Calculated properties

r²SCAN+rVV10 run on Ba2 Bi1 Br2 Sb1 (#115) finished: field gradient Vzz at Bi = -138.59 10²¹ V/m², asymmetry η of the gradient at Bi = 0.00, frequency of ²⁰⁹Bi's highest NQR line = 235.7 MHz
r2SCAN run on Cs1 Pb1 Sc1 (#129) finished: formation energy = -0.41 eV/atom